[rVV10] C5H12O4 [I-4], at 8 GPa: me* = 0.83 m_e